r2SCAN predicts that Cl replacing O in H2Cu3O2F4 (P21/c) (substitution level 1/8) (remark: not the ground state) has a lattice constant a of 5.547 Å, a lattice constant b of 4.850 Å, a lattice constant c of 10.06 Å, a mean distance from the doped site to its nearest neighbour of 1.807 Å and a change in volume per atom of 3.525 %.

GAM gives a (110)-oriented surface of ZrTi2Ru3 (P4/mmm) (t_film = 6.6 Å) a work function of 4.24 eV.

HISS predicts that the (101) surface of InGaTe2 (I4/mcm) (7.8 Å film) has an electron affinity of 3.86 eV.

rVV10 gives Zr replacing Nb in Ba2BiNbO6 (I4/m) (substitution level 1/4) (remark: doubtful: it includes the strain energy of another functional's geometry) a substitution energy of -0.75 eV.

r²SCAN+rVV10 predicts that Nb5S2 (I4/mmm) has a density of states within about 0.2 eV of the Fermi level of 0.630 states/eV per atom.

PBEsol predicts that Sc2NiGa (P4/mmm) has a bulk modulus of 101 GPa.

HSE12 predicts that ThOI2 (R3m) has a calculated smallest direct gap of 2.734 eV.

r2SCAN predicts that Fe replacing Ga in ordered In0.75Ga0.25As0.75Sb0.25 (R3m) (substitution level 1/4) has a lattice constant a of 4.323 Å, a lattice constant c of 42.37 Å, a mean distance from the doped site to its 4 nearest neighbours of 2.568 Å and a change in volume per atom of -0.052 %.

r2SCAN predicts that a (100)-oriented surface of CsLiMgS2 (I-4m2) (t_film = 6.2 Å) has an ionization energy of 4.51 eV.

LDA predicts that ZrTi2Te6 (P-31m) has a density of states within about 0.2 eV of the Fermi level of 0.496 states/eV per atom.

PBEsol predicts that a neutral Si vacancy in HfSn2SiO8 (I-4m2) (48-atom cell) has a net spin moment of the cell of 4 μB and a largest spin moment on one atom of 0.644 μB.

PBEsol gives Ba2IrBiO6 (P-1) a longitudinal speed of sound in a polycrystal of 4.490 km/s, a transverse speed of sound in a polycrystal of 1.774 km/s and an elastic Debye temperature of 242.5 K.

PBEsol predicts that a (001)-oriented surface of ordered PbS0.5Se0.5 (I41/amd) (t_film = 9.0 Å) has a surface energy of 0.30 J/m2.

r²SCAN+SOC predicts that Li replacing Ag in ScPt2Ag (I4/mmm) (substitution level 1/8) (remark: doubtful: it includes the strain energy of another functional's geometry) has a substitution energy of -0.72 eV.

PET-OMat-S (machine-learned potential) predicts that a neutral vanadium-on-Zn antisite in V2Co2Zn (P4/mbm) (30-atom supercell, referenced to the pure elements) has a defect formation energy of 0.66 eV.

HSE06 gives S replacing Sb in AuSnSb (P213) (substitution level 1/8) a substitution energy of 0.00 eV.

SevenNet-l3i5 (machine-learned potential) gives the (110) surface of Ti5WCo4 (P4/mmm) (8.5 Å film) a surface energy of 1.68 J/m2.

PBEsol+DMFT gives Br replacing O in tetragonal zircon bismuth vanadate (I41/amd) (substitution level 1/24) a largest lasting moment of a d shell in the paramagnet of 0.951 μB and a largest instantaneous moment of a d shell of 1.623 μB.

vdW-DF-C09 predicts that CuAgSi4P6 (Cm) has a volume of 18.8 Å³/atom.

r2SCAN gives a freestanding sheet of Sb3AsS6 (remark: doubtful: it relaxed to a cell whose proportions differ from the given one's by over 8%) an electron affinity of 4.47 eV.

HSE06 predicts that a neutral Al vacancy (site 3 of 3) in SrAl12 (I4/mmm) (52 atoms/cell) has a density of states within about 0.4 eV of the Fermi level of 0.362 states/eV per atom.

SG4 gives a neutral Zn vacancy (site 1 of 3) in ordered CaZn2In0.5Ga1.5 (P-4m2) (30 atoms/cell) a density of states within about 0.4 eV of the Fermi level of 0.375 states/eV per atom.

PBEsol+D3 gives a neutral Au-on-Te antisite (next to 1 Au) in BaLaAuTe3 (P21/m) (24-atom supercell, referenced to the pure elements) (remark: doubtful: it includes the strain energy of another functional's geometry) a defect formation energy of 2.68 eV.

PBEsol predicts that a (001)-oriented surface of TlCdBr3 (Pnma) (t_film = 15.2 Å) has an ionization energy of 6.08 eV.